HSE06 predicts that a Br substitutional on Sb (Br_Sb) in Al1 Ga1 Sb2 in P-4m2, No. 115 (ordered phase of the alloy) has a shortest Br–Al bond length, q = +2 of 2.61 Å, a distance of the Br atom from the lattice site, charge +2 of 0.23 Å, a shortest Br–Al bond length, q = +1 of 2.58 Å, a distance of the Br atom from the lattice site, charge +1 of 0.53 Å, a shortest Br–Al bond length, q = 0 of 2.50 Å and a distance of the Br atom from the lattice site, charge 0 of 1.09 Å.

DD-r2SCAN gives a N substitutional on O neighboring a Li substitutional on Zn (N_O–Li_Zn) in InGaZnO4 (indium gallium zinc oxide) in P2/m, No. 10 (ordered cation arrangement, at the O site with 2 Ga and 2 Zn nearest neighbours, mean distance 2.03 Å, net magnetization 2 μB in charge state +2 and 1 μB in charge state +1, metastable structure in charge state +2) (remark: one charge is never the lowest (negative U); such values missed their lab check) an emission FWHM at 0 K for electron capture in charge state +2 of 0.50 eV.

r2SCAN gives (111) cleavage with Co replacing Rh atoms at the fracture plane in Rh (metallic rhodium) in Fm-3m, No. 225 (1 Co per 4 primitive in-plane unit cells (planar density 4.0 × 10¹⁴ cm⁻²), electrically neutral cell, fracture plane between layers initially 2.19 Å apart) (remark: r2SCAN probably overstates the clean faces' magnetism) a largest local moment μ_max in the unrelaxed, widely separated halves of 2.30 μ_B.

harmonic transition-state theory on RPBE//rev-vdW-DF2 predicts that the reaction HBr* → Br* + H* on Mo/Si-terminated tetragonal MoSi2(110) (remark: the saddle is mainly another motion than the bond's breaking) has a base-10 logarithm of the forward reaction rate constant in s⁻¹ at 200 °C of 12.7, a base-10 logarithm of the forward reaction rate constant in s⁻¹ at 300 °C of 12.8, a base-10 logarithm of the forward reaction rate constant in s⁻¹ at 400 °C of 12.8, a log10 of the reverse rate constant in s⁻¹ at 300 °C, per site at unit coverages of 2.2 and a log10 of the reaction probability per incident gas molecule at 300 °C of -1.3.